r2SCAN run on δ′-dititanium nitride (I4_1/amd, no. 141) finished: minimum matching area on GaN(0001) within 2% lattice mismatch = 140 Å², strain ε at the optimal simple lattice match with GaN(0001) = 7.8 %